{"formula": "Si dangling bond (backed by three O) with added H near the interface of SiO2 on Si(110)", "case": "4.3 Å from interface 2 on the amorphous SiO₂ side", "xc": "r²SCAN", "remark": "one site in one model; a lower structure may be missing; the same calculation in HSE06 missed its lab check", "binding energy (positive if bound) relative to interstitial H 5.2 Å into the amorphous SiO2 (Fermi level at the VBM of Si) [eV]": 2.44, "binding energy (positive if bound) relative to interstitial H 5.2 Å into the amorphous SiO2 (Fermi level at mid-gap of Si) [eV]": 3.20, "binding energy (positive if bound) relative to interstitial H 5.2 Å into the amorphous SiO2 (Fermi level at the CBM of Si) [eV]": 3.74}